First-principles data

HSE06, as a correction to r²SCAN gives the (110) surface plane of M-gadolinium tantalate (against: SiC) a HSE06 depth of the valence band maximum below the vacuum level of 6.20 eV and an electron affinity (EA) from the HSE06 hybrid functional of 0.50 eV.
HSE06, as a correction to r²SCAN+rVV10 predicts that the (131) surface plane of Li3YIn2S6 (No. 12) (atoms: as cut, against: water) has a HSE06 depth of the valence band maximum below the vacuum level of 5.48 eV and an electron affinity (EA) from the HSE06 hybrid functional of 2.60 eV.
HSE06, as a correction to r²SCAN+rVV10 predicts that the (001) surface plane of Pb2TeO5 (No. 15) (against: water) has a HSE06 depth of the valence band maximum below the vacuum level of 6.09 eV and an electron affinity (EA) from the HSE06 hybrid functional of 2.74 eV.
HSE06, as a correction to r²SCAN+rVV10 gives the (112) surface plane of Cu2Al2TeSe3 (No. 42) (remark: a learned potential puts a cut that couldn't be used 0.12 J/m² lower) a HSE06 depth of the valence band maximum below the vacuum level of 5.54 eV and a depth of the HSE06 conduction band edge below the vacuum level at the most stable surface of 3.71 eV.
HSE06, as a correction to r²SCAN+rVV10 predicts that the (100) surface plane of LiBiTiO4 (No. 14) (against: CdTe) has a HSE06 depth of the valence band maximum below the vacuum level of 5.09 eV and an electron affinity (EA) from the HSE06 hybrid functional of 1.50 eV.
HSE06, as a correction to r²SCAN+rVV10 predicts that the (001) surface plane of copper molybdate (No. 11) (remark: about 1.2 eV less on a face of like energy) has a HSE06 depth of the valence band maximum below the vacuum level of 9.95 eV and a depth of the HSE06 conduction band edge below the vacuum level at the most stable surface of 6.24 eV.
HSE06, with the vacuum from r²SCAN+rVV10 predicts that the (100) surface plane of ScPaS4 (No. 12) has a HSE06 depth of the valence band maximum below the vacuum level of 6.92 eV and an electron affinity (EA) from the HSE06 hybrid functional of 4.56 eV.
HSE06, as a correction to r²SCAN+rVV10 predicts that the (110) surface plane of KInS2 (No. 15) (against: water) (remark: a learned potential puts a cut that couldn't be used 0.09 J/m² lower) has a HSE06 depth of the valence band maximum below the vacuum level of 6.22 eV and an electron affinity (EA) from the HSE06 hybrid functional of 2.90 eV.
HSE06, as a correction to r²SCAN+rVV10 predicts that the (101) surface plane of BiScO4 (No. 13) (remark: about 1.3 eV less on a face of like energy) has a HSE06 depth of the valence band maximum below the vacuum level of 8.00 eV and an electron affinity (EA) from the HSE06 hybrid functional of 5.40 eV.
HSE06, as a correction to r²SCAN+rVV10 predicts that the (001) surface plane of CsAgS (No. 129) has a HSE06 depth of the valence band maximum below the vacuum level of 1.93 eV and a depth of the HSE06 conduction band edge below the vacuum level at the most stable surface of -0.03 eV.
HSE06, as a correction to r²SCAN+rVV10 predicts that the (0001) surface plane of B6PoO12 (No. 148) has a HSE06 depth of the valence band maximum below the vacuum level of 9.27 eV and a depth of the HSE06 conduction band edge below the vacuum level at the most stable surface of 5.70 eV.
HSE06, as a correction to r²SCAN+rVV10 predicts that the (001) surface plane of Cu2MgSiTeSe3 (No. 8) has a HSE06 depth of the valence band maximum below the vacuum level of 5.24 eV and an electron affinity (EA) from the HSE06 hybrid functional of 3.42 eV.
HSE06, as a correction to r²SCAN+rVV10 predicts that the (10-14) surface plane of calcite-type indium borate (against: InP) has a HSE06 depth of the valence band maximum below the vacuum level of 8.45 eV and an electron affinity (EA) from the HSE06 hybrid functional of 3.66 eV.
HSE06, as a correction to r²SCAN predicts that the (001) surface plane of double perovskite Ca2AlTaO6 (against: SiC) (remark: from the mean of two faces 1.8 eV apart; about 2.0 eV more on a face of like energy) has a HSE06 depth of the valence band maximum below the vacuum level of 6.47 eV and an electron affinity (EA) from the HSE06 hybrid functional of 0.59 eV.
HSE06, as a correction to r²SCAN+rVV10 predicts that the (001) surface plane of KVO2(SO4)·3H2O (No. 4) has a HSE06 depth of the valence band maximum below the vacuum level of 8.49 eV.
HSE06, as a correction to r²SCAN+rVV10 gives the (11-20) surface plane of barium diselenide (No. 194) (atoms: as cut) a HSE06 depth of the valence band maximum below the vacuum level of 4.73 eV and an electron affinity (EA) from the HSE06 hybrid functional of 2.28 eV.
HSE06, as a correction to r²SCAN+rVV10 gives the (011) surface plane of Ra2CdO3 (No. 62) (remark: about 1.0 eV less on a face of like energy) a HSE06 depth of the valence band maximum below the vacuum level of 4.49 eV and a depth of the HSE06 conduction band edge below the vacuum level at the most stable surface of 1.53 eV.
HSE06, as a correction to r²SCAN+rVV10 gives the (10-13) surface plane of RbNaLiCuTe2 (No. 156) (remark: from the mean of two faces 0.3 eV apart; about 1.4 eV less on a face of like energy; a learned potential puts a cut that couldn't be used 0.06 J/m² lower) a HSE06 depth of the valence band maximum below the vacuum level of 3.99 eV and a depth of the HSE06 conduction band edge below the vacuum level at the most stable surface of 1.77 eV.
HSE06, as a correction to r²SCAN+rVV10 predicts that the (0001) surface plane of Bi2Mn(TeO6)(SeO4)2 (No. 163) has a HSE06 depth of the valence band maximum below the vacuum level of 10.34 eV and a depth of the HSE06 conduction band edge below the vacuum level at the most stable surface of 7.23 eV.
HSE06, as a correction to r²SCAN+rVV10 gives the (11-1) surface of HgCdO2 (C2/m) a HSE06 depth of the valence band maximum below the vacuum level of 5.97 eV and a depth of the HSE06 conduction band edge below the vacuum level at the most stable surface of 3.92 eV.
HSE06, as a correction to r²SCAN+rVV10 gives the (010) surface of monoclinic Cu2SiS3 (Cc) (against: water) a HSE06 depth of the valence band maximum below the vacuum level of 5.98 eV and an electron affinity (EA) from the HSE06 hybrid functional of 3.47 eV.
HSE06, as a correction to r²SCAN+rVV10 gives the (100) surface plane of Tl2Nb4O11 (No. 5) (against: water) a HSE06 depth of the valence band maximum below the vacuum level of 6.40 eV and an electron affinity (EA) from the HSE06 hybrid functional of 3.41 eV.
HSE06, as a correction to r²SCAN+rVV10 gives the (010) surface plane of LiCuAl2Se4 (No. 7) a HSE06 depth of the valence band maximum below the vacuum level of 6.39 eV and an electron affinity (EA) from the HSE06 hybrid functional of 3.29 eV.
HSE06, with the vacuum from r²SCAN+rVV10 predicts that the (10-14) surface of LiGe2(AsO4)3 (R-3c) has a HSE06 depth of the valence band maximum below the vacuum level of 8.87 eV and a depth of the HSE06 conduction band edge below the vacuum level at the most stable surface of 4.52 eV.
HSE06, as a correction to r²SCAN+rVV10 gives the (100) surface plane of Sn2GeS3 (No. 62) (against: TiO2) a HSE06 depth of the valence band maximum below the vacuum level of 4.42 eV and an electron affinity (EA) from the HSE06 hybrid functional of 3.28 eV.
HSE06, as a correction to r²SCAN+rVV10 gives the (01-12) surface plane of Cs2PrTe2I (No. 164) (against: GaAs) (remark: 4f levels left out) a HSE06 depth of the valence band maximum below the vacuum level of 4.74 eV and an electron affinity (EA) from the HSE06 hybrid functional of 2.51 eV.
HSE06, as a correction to r²SCAN+rVV10 gives the (001) surface of RbK2NaMg6Sn2O12 (C2/m) (against: ZnO) a HSE06 depth of the valence band maximum below the vacuum level of 1.73 eV and an electron affinity (EA) from the HSE06 hybrid functional of -3.31 eV.
HSE06, as a correction to r²SCAN+rVV10 gives the (10-15) surface of Pb2Hf2Ge11O30 (P-31m) a HSE06 depth of the valence band maximum below the vacuum level of 9.04 eV and a depth of the HSE06 conduction band edge below the vacuum level at the most stable surface of 6.48 eV.
HSE06, as a correction to r²SCAN+rVV10 predicts that the (0001) surface plane of NaLu2AgO4 (No. 164) (against: InP) (remark: about 2.9 eV more on a face of like energy) has a HSE06 depth of the valence band maximum below the vacuum level of 2.66 eV and an electron affinity (EA) from the HSE06 hybrid functional of -1.37 eV.
HSE06, as a correction to r²SCAN+rVV10 predicts that the (110) surface of Zn2TiO4 (I-42d) (remark: about 1.4 eV less on a face of like energy) has a HSE06 depth of the valence band maximum below the vacuum level of 9.43 eV and an electron affinity (EA) from the HSE06 hybrid functional of 4.41 eV.
HSE06, as a correction to r²SCAN+rVV10 predicts that the (001) surface plane of Cs2Cu2TiSnO6 (No. 11) has a HSE06 depth of the valence band maximum below the vacuum level of 3.67 eV and a depth of the HSE06 conduction band edge below the vacuum level at the most stable surface of 1.14 eV.
HSE06, as a correction to r²SCAN+rVV10 gives the (001) surface plane of AgIn3Sb2Te2 (No. 115) a HSE06 depth of the valence band maximum below the vacuum level of 5.07 eV and a depth of the HSE06 conduction band edge below the vacuum level at the most stable surface of 4.45 eV.